a free-standing (001) slab of polar orthorhombic (Pca21) Hf0.5Zr0.5O2 with 6 cation layers (polar axis c, Hf and Zr in alternate planes, at -1.5% biaxial strain, with 1 × (OH⁻ added on the positive face and H⁺ added on the negative face) per 26 Å² cell) was studied in HSE06 on r2SCAN+rVV10 geometries (remark: not checked against measurements; sensitive to the arrangement of H; the k-mesh can miss a band edge), where its IP of the P+ surface equals 7.06 eV, its ionisation energy I of the surface with negative bound charge equals 7.46 eV, its electron affinity χ of the positively poled surface equals 2.31 eV, its χ (P⁻ surface) equals 2.71 eV and its computed bandgap (counting any surface states) equals 4.8 eV.
gaseous [Ag(NEt2)]2 was studied in ωB97M-V//PBE0-D3(BJ), where its spin multiplicity of the lowest-energy spin state equals 1.